gaseous AuMe3(PMe3), name: trimethyl(trimethylphosphine)gold by binary-encounter-Bethe (BEB) theory on Hartree-Fock orbitals with an ωB97M-V threshold (remark: not checked against measurements; Hartree-Fock's electronic state may differ from DFT's) -> σ_ion (total, electron impact, 70 eV) 26.8 Å², σ_ion (total, electron impact, 100 eV) 26.1 Å², σ_ion (total, electron impact, 200 eV) 20.7 Å², σ_ion (total, electron impact, 500 eV) 12.1 Å², σ_ion (total, electron impact, 1000 eV) 7.36 Å²
gaseous SiCl3(dmp), name: trichloro(3-dimethylaminopropyl)silane by binary-encounter-Bethe (BEB) theory on Hartree-Fock orbitals with an ωB97M-V threshold (remark: not checked against measurements) -> σ_ion (total, electron impact, 70 eV) 26.6 Å², σ_ion (total, electron impact, 100 eV) 25.8 Å², σ_ion (total, electron impact, 200 eV) 20.3 Å², σ_ion (total, electron impact, 500 eV) 11.8 Å², σ_ion (total, electron impact, 1000 eV) 7.13 Å²
gaseous GeCpMe3, name: (cyclopentadienyl)trimethylgermane by binary-encounter-Bethe (BEB) theory on Hartree-Fock orbitals with an ωB97M-V threshold (remark: not checked against measurements) -> σ_ion (total, electron impact, 70 eV) 23.2 Å², σ_ion (total, electron impact, 100 eV) 22.3 Å², σ_ion (total, electron impact, 200 eV) 17.4 Å², σ_ion (total, electron impact, 500 eV) 10.1 Å², σ_ion (total, electron impact, 1000 eV) 6.08 Å²
gaseous ZnF(acac), name: (acetylacetonato)fluorozinc by binary-encounter-Bethe (BEB) theory on Hartree-Fock orbitals with an ωB97M-V threshold (remark: not checked against measurements) -> σ_ion (total, electron impact, 70 eV) 15.5 Å², σ_ion (total, electron impact, 100 eV) 16.0 Å², σ_ion (total, electron impact, 200 eV) 13.9 Å², σ_ion (total, electron impact, 500 eV) 8.89 Å², σ_ion (total, electron impact, 1000 eV) 5.62 Å²
gaseous CH2(SiMe3)2, name: bis(trimethylsilyl)methane by binary-encounter-Bethe (BEB) theory on Hartree-Fock orbitals with an ωB97M-V threshold (remark: not checked against measurements) -> σ_ion (total, electron impact, 70 eV) 26.4 Å², σ_ion (total, electron impact, 100 eV) 25.4 Å², σ_ion (total, electron impact, 200 eV) 19.8 Å², σ_ion (total, electron impact, 500 eV) 11.4 Å², σ_ion (total, electron impact, 1000 eV) 6.84 Å²
gaseous Hf(NHMe)(OMe)3, name: trimethoxo(methylamido)hafnium by binary-encounter-Bethe (BEB) theory on Hartree-Fock orbitals with an ωB97M-V threshold (remark: not checked against measurements; Hartree-Fock's electronic state may differ from DFT's) -> σ_ion (total, electron impact, 70 eV) 21.7 Å², σ_ion (total, electron impact, 100 eV) 21.7 Å², σ_ion (total, electron impact, 200 eV) 17.9 Å², σ_ion (total, electron impact, 500 eV) 10.8 Å², σ_ion (total, electron impact, 1000 eV) 6.60 Å²
gaseous Pd(OAc)2, name: bis(acetato)palladium by binary-encounter-Bethe (BEB) theory on Hartree-Fock orbitals with an ωB97M-V threshold (remark: not checked against measurements; Hartree-Fock's electronic state may differ from DFT's) -> σ_ion (total, electron impact, 70 eV) 17.7 Å², σ_ion (total, electron impact, 100 eV) 18.1 Å², σ_ion (total, electron impact, 200 eV) 15.6 Å², σ_ion (total, electron impact, 500 eV) 9.73 Å², σ_ion (total, electron impact, 1000 eV) 6.06 Å²
gaseous Te(OMe), name: methoxotellurium by binary-encounter-Bethe (BEB) theory on Hartree-Fock orbitals with an ωB97M-V threshold (remark: not checked against measurements) -> σ_ion (total, electron impact, 70 eV) 9.15 Å², σ_ion (total, electron impact, 100 eV) 8.72 Å², σ_ion (total, electron impact, 200 eV) 6.76 Å², σ_ion (total, electron impact, 500 eV) 3.90 Å², σ_ion (total, electron impact, 1000 eV) 2.35 Å²
gaseous GaMe2(OSiMe3), name: dimethyl(trimethylsiloxo)gallium by binary-encounter-Bethe (BEB) theory on Hartree-Fock orbitals with an ωB97M-V threshold (remark: not checked against measurements) -> σ_ion (total, electron impact, 70 eV) 21.6 Å², σ_ion (total, electron impact, 100 eV) 21.2 Å², σ_ion (total, electron impact, 200 eV) 17.0 Å², σ_ion (total, electron impact, 500 eV) 10.1 Å², σ_ion (total, electron impact, 1000 eV) 6.23 Å²
gaseous TaCl4(StBu), name: (tert-butanethiolato)tetrachlorotantalum by binary-encounter-Bethe (BEB) theory on Hartree-Fock orbitals with an ωB97M-V threshold (remark: not checked against measurements; Hartree-Fock's electronic state may differ from DFT's) -> σ_ion (total, electron impact, 70 eV) 28.9 Å², σ_ion (total, electron impact, 100 eV) 28.0 Å², σ_ion (total, electron impact, 200 eV) 22.0 Å², σ_ion (total, electron impact, 500 eV) 12.7 Å², σ_ion (total, electron impact, 1000 eV) 7.68 Å²
gaseous SeH(SiH3), name: hydrido(silyl)selenium by binary-encounter-Bethe (BEB) theory on Hartree-Fock orbitals with an ωB97M-V threshold (remark: not checked against measurements) -> σ_ion (total, electron impact, 70 eV) 8.91 Å², σ_ion (total, electron impact, 100 eV) 8.22 Å², σ_ion (total, electron impact, 200 eV) 6.02 Å², σ_ion (total, electron impact, 500 eV) 3.32 Å², σ_ion (total, electron impact, 1000 eV) 1.96 Å²
gaseous SbH2(NMe2), name: (dimethylamido)dihydridoantimony by binary-encounter-Bethe (BEB) theory on Hartree-Fock orbitals with an ωB97M-V threshold (remark: not checked against measurements) -> σ_ion (total, electron impact, 70 eV) 13.2 Å², σ_ion (total, electron impact, 100 eV) 12.6 Å², σ_ion (total, electron impact, 200 eV) 9.68 Å², σ_ion (total, electron impact, 500 eV) 5.54 Å², σ_ion (total, electron impact, 1000 eV) 3.32 Å²
gaseous SiF3(Me-amd), name: (N,N'-dimethylacetamidinato)trifluorosilane by binary-encounter-Bethe (BEB) theory on Hartree-Fock orbitals with an ωB97M-V threshold (remark: not checked against measurements) -> σ_ion (total, electron impact, 70 eV) 16.9 Å², σ_ion (total, electron impact, 100 eV) 17.4 Å², σ_ion (total, electron impact, 200 eV) 14.8 Å², σ_ion (total, electron impact, 500 eV) 9.23 Å², σ_ion (total, electron impact, 1000 eV) 5.73 Å²
gaseous Rh(hfac)(C2H4), name: (ethylene)(hexafluoroacetylacetonato)rhodium by binary-encounter-Bethe (BEB) theory on Hartree-Fock orbitals with an ωB97M-V threshold (remark: not checked against measurements; Hartree-Fock's electronic state may differ from DFT's) -> σ_ion (total, electron impact, 70 eV) 24.8 Å², σ_ion (total, electron impact, 100 eV) 25.8 Å², σ_ion (total, electron impact, 200 eV) 22.6 Å², σ_ion (total, electron impact, 500 eV) 14.4 Å², σ_ion (total, electron impact, 1000 eV) 9.07 Å²
gaseous VOBr, name: bromooxovanadium by binary-encounter-Bethe (BEB) theory on Hartree-Fock orbitals with an ωB97M-V threshold (remark: not checked against measurements; Hartree-Fock's electronic state may differ from DFT's) -> σ_ion (total, electron impact, 70 eV) 8.60 Å², σ_ion (total, electron impact, 100 eV) 8.38 Å², σ_ion (total, electron impact, 200 eV) 6.77 Å², σ_ion (total, electron impact, 500 eV) 4.08 Å², σ_ion (total, electron impact, 1000 eV) 2.51 Å²
gaseous Si(SiH3)F, name: fluoro(silyl)silicon by binary-encounter-Bethe (BEB) theory on Hartree-Fock orbitals with an ωB97M-V threshold (remark: not checked against measurements) -> σ_ion (total, electron impact, 70 eV) 8.58 Å², σ_ion (total, electron impact, 100 eV) 8.12 Å², σ_ion (total, electron impact, 200 eV) 6.23 Å², σ_ion (total, electron impact, 500 eV) 3.59 Å², σ_ion (total, electron impact, 1000 eV) 2.16 Å²
gaseous FeBr(CO), name: bromo(carbonyl)iron by binary-encounter-Bethe (BEB) theory on Hartree-Fock orbitals with an ωB97M-V threshold (remark: not checked against measurements; Hartree-Fock's electronic state may differ from DFT's) -> σ_ion (total, electron impact, 70 eV) 9.39 Å², σ_ion (total, electron impact, 100 eV) 9.23 Å², σ_ion (total, electron impact, 200 eV) 7.58 Å², σ_ion (total, electron impact, 500 eV) 4.68 Å², σ_ion (total, electron impact, 1000 eV) 2.91 Å²
gaseous TiCl3(NEtMe), name: trichloro(ethylmethylamido)titanium by binary-encounter-Bethe (BEB) theory on Hartree-Fock orbitals with an ωB97M-V threshold (remark: not checked against measurements; Hartree-Fock's electronic state may differ from DFT's) -> σ_ion (total, electron impact, 70 eV) 21.4 Å², σ_ion (total, electron impact, 100 eV) 21.0 Å², σ_ion (total, electron impact, 200 eV) 16.7 Å², σ_ion (total, electron impact, 500 eV) 9.81 Å², σ_ion (total, electron impact, 1000 eV) 5.95 Å²
gaseous SnMe3(dmae), name: (2-dimethylaminoethoxo)trimethyltin by binary-encounter-Bethe (BEB) theory on Hartree-Fock orbitals with an ωB97M-V threshold (remark: not checked against measurements) -> σ_ion (total, electron impact, 70 eV) 26.4 Å², σ_ion (total, electron impact, 100 eV) 25.8 Å², σ_ion (total, electron impact, 200 eV) 20.5 Å², σ_ion (total, electron impact, 500 eV) 12.0 Å², σ_ion (total, electron impact, 1000 eV) 7.29 Å²
gaseous AlH2I, name: dihydridoiodoaluminium by binary-encounter-Bethe (BEB) theory on Hartree-Fock orbitals with an ωB97M-V threshold (remark: not checked against measurements) -> σ_ion (total, electron impact, 70 eV) 9.06 Å², σ_ion (total, electron impact, 100 eV) 8.21 Å², σ_ion (total, electron impact, 200 eV) 5.87 Å², σ_ion (total, electron impact, 500 eV) 3.18 Å², σ_ion (total, electron impact, 1000 eV) 1.86 Å²
gaseous ZnCl(NMe2), name: chloro(dimethylamido)zinc by binary-encounter-Bethe (BEB) theory on Hartree-Fock orbitals with an ωB97M-V threshold (remark: not checked against measurements) -> σ_ion (total, electron impact, 70 eV) 13.4 Å², σ_ion (total, electron impact, 100 eV) 13.2 Å², σ_ion (total, electron impact, 200 eV) 10.8 Å², σ_ion (total, electron impact, 500 eV) 6.62 Å², σ_ion (total, electron impact, 1000 eV) 4.13 Å²
gaseous Al2Me6, name: trimethylaluminium dimer by binary-encounter-Bethe (BEB) theory on Hartree-Fock orbitals with an ωB97M-V threshold (remark: not checked against measurements) -> σ_ion (total, electron impact, 70 eV) 23.7 Å², σ_ion (total, electron impact, 100 eV) 22.7 Å², σ_ion (total, electron impact, 200 eV) 17.5 Å², σ_ion (total, electron impact, 500 eV) 10.0 Å², σ_ion (total, electron impact, 1000 eV) 6.02 Å²
gaseous PH2(SiMe3), name: (trimethylsilyl)phosphine by binary-encounter-Bethe (BEB) theory on Hartree-Fock orbitals with an ωB97M-V threshold (remark: not checked against measurements) -> σ_ion (total, electron impact, 70 eV) 16.3 Å², σ_ion (total, electron impact, 100 eV) 15.5 Å², σ_ion (total, electron impact, 200 eV) 11.8 Å², σ_ion (total, electron impact, 500 eV) 6.73 Å², σ_ion (total, electron impact, 1000 eV) 4.03 Å²
gaseous Hdmpd, name: 2,4-dimethyl-1,3-pentadiene by binary-encounter-Bethe (BEB) theory on Hartree-Fock orbitals with an ωB97M-V threshold (remark: not checked against measurements) -> σ_ion (total, electron impact, 70 eV) 17.3 Å², σ_ion (total, electron impact, 100 eV) 16.8 Å², σ_ion (total, electron impact, 200 eV) 13.3 Å², σ_ion (total, electron impact, 500 eV) 7.74 Å², σ_ion (total, electron impact, 1000 eV) 4.68 Å²